Computed values

Cs3CdH5 in I4/mcm; the Bethe-Salpeter equation (on r2SCAN's bands); binding energy of the lowest singlet exciton by the Bethe-Salpeter equation: 0.457 eV
ordered Mg0.5Hg0.5Se in I-42d; r2SCAN+rVV10, averaged at 300 K; mean hole mass: 1.00 mₑ
SrCuSbF in P4/nmm; r2SCAN+rVV10; density: 5.96 g/cm³; cohesive energy: 4.32 eV/atom; states at Fermi level: 0.222 per eV per atom
La4PdTl12 in P4/mmm; r2SCAN; density: 10.90 g/cm³; energy above competing phases: 31 meV/atom; cohesive energy: 3.04 eV/atom; states at Fermi level: 0.49 per eV per atom
K2PtTe2 in Immm, temperature: 600; PET-OMat, anharmonic (SCPH), on a structure that the potential relaxed and DFT didn't; lowest static frequency in the superlattice at 600 K by SCPH in a learned potential: 8 cm⁻¹; static frequency of the softest mode that doubles the cell at 600 K by SCPH in a learned potential: 12 cm⁻¹; static frequency of the lowest optical mode at Γ at 600 K by SCPH in a learned potential: 46 cm⁻¹; anharmonicity σ at 600 K by SCPH in a learned potential: 0.34; volume at 600 K by SCPH in a learned potential: 35.32 Å³ per atom; vibrational free energy at 600 K by SCPH in a learned potential: -243.8 meV per atom
SrHgO2 in R-3m; r2SCAN, of the electrons alone, at long wavelengths; refractive index: 1.880; birefringence: 0.274
BiI3 in C2/m; r2SCAN+D4; holes' least distance to the next band, among the states near their edge: 0.05 eV; hole mass in the lightest direction: 0.77 mₑ; hole mass in the heaviest direction: 30.6 mₑ; holes' distance to the next band at their edge: 0.10 eV; limited density-of-states mass of the electrons: 1.07 mₑ
Tm4IrHg3 in Cmmm; PBEsol, Reuss's bound at 300 K; Reuss bulk modulus at 300 K by PBEsol: 85.8 GPa
Cs2RbYCl6 in Fm-3m; r2SCAN+rVV10 (remark: without LO-TO splitting); highest zone-center phonon frequency: 296 cm⁻¹
CaPb3F8 in I4/mmm; r2SCAN; volume: 16.3 Å³ per atom
YbAg5 in F-43m; PBEsol, Reuss's bound at 300 K; Reuss bulk modulus at 300 K by PBEsol: 83.4 GPa
TlScS2 in P63/mmc; r2SCAN; net magnetic moment: 0.00 μB per atom
Ba2NI in R-3m; r2SCAN+rVV10; density: 5.51 g/cm³; energy above competing phases: -26 meV/atom; cohesive energy: 3.99 eV/atom
Hf3ZrP4 in P3m1; r2SCAN; formation energy: -1.47 eV per atom
Sn2SeS in Pmc21; r2SCAN, averaged at 300 K; mean hole mass: 0.38 mₑ
Li2PdC3 in P-3m1; r2SCAN; formation energy: -0.03 eV per atom